Simulation summary

compound & case & method & remark & result \\
\hline
O vacancy in amorphous Ga–Zn–O with a cation ratio Ga:Zn of 1:1 & 162-atom cell, configuration 5 & HISS + transition-state theory with r²SCAN prefactors & a learned potential made the glass; not checked against measurements; a lower path may be missing & log10 of the Arrhenius prefactor of the diffusivity in cm²/s for charge +2 between 100 and 400 °C -0.5 \\
H interstitial in low-density amorphous InGaZnO4 (5.24 g/cm³) & 168-atom cell, configuration 1 & HISS + transition-state theory with r²SCAN prefactors & a learned potential made the glass; the activation energy is too high, to judge by measurements & log10 of the Arrhenius prefactor of the diffusivity in cm²/s for charge +1 between 100 and 400 °C -0.6 \\